DFT results

TASK on r²SCAN geometries run on P-4m2 phase of Si₃Ge with tin substituted for 0.521% of its silicon atoms (1.9×10²⁰ dopants per cm³), ordered-alloy crystal, periodically repeated neutral dopant, C2v site next to 2 Si and 2 Ge, fixed undoped r2SCAN cell, no spin–orbit coupling (remark: not checked against measurements; another form is close in energy, and other methods may prefer it) finished: calculated gap between the doped cell's filled and empty bands (at the sampled k-points) = 0.746 eV
LAK on r²SCAN+rVV10 geometries run on Os-substituted 2H-MoTe₂ (P63/mmc, 4.17% of Mo replaced, N_Os = 5.4×10²⁰ cm⁻³), 3D bulk layered phase, charge-neutral ordered dopants, undoped r2SCAN+rVV10 cell, mm2 dopant site, no spin-orbit (remark: not checked against measurements; other states lie between the host-like edges) finished: calculated gap between the doped cell's filled and empty bands (at the sampled k-points) = 0.493 eV
LAK on r²SCAN geometries run on 4H-SiC (P63mc) with a substitutional V concentration of 1.3×10²¹/cm³ (2.78% of Si lattice sites), ordered neutral k-site dopants, 4 C neighbors, undoped-host lattice (r2SCAN), site sym. m, w/o SOC (remark: not checked against measurements; another form is close in energy, and other methods may prefer it) finished: calculated gap between the doped cell's filled and empty bands (at the sampled k-points) = 0.716 eV
TASK on r²SCAN geometries run on P-4m2 phase of Si₃Ge with sulfur substituted for 6.25% of its germanium atoms (7.5×10²⁰ dopants per cm³), ordered alloy, periodically repeated neutral dopants, lattice constants fixed at the undoped r2SCAN values, no SOC (remark: not checked against measurements; a negative gap means that bands overlap; its carriers are neither clearly free nor bound) finished: calculated gap between the doped cell's filled and empty bands (at the sampled k-points) = -0.127 eV
HSE06 on r²SCAN geometries run on GaAlAs2 (P-4m2) with O on 6.25% of the As sites (1.4×10²¹ cm⁻³), ordered alloy, periodic array of neutral dopants, at the undoped r2SCAN lattice, site symmetry mm2, no spin-orbit coupling (remark: not checked against measurements; another form is close in energy, and other methods may prefer it) finished: calculated gap between the doped cell's filled and empty bands (at the sampled k-points) = 0.124 eV